Calculated properties

AlB2-type plutonium diboride was studied in PBEsol (remark: not the ground state), where its net magnetization equals 1.29 μB per atom. Within r2SCAN+SOC, hexagonal FeIn (P6/mmm) (up-up-down spin configuration) is found to have a net magnetization of 0.29 μB per atom.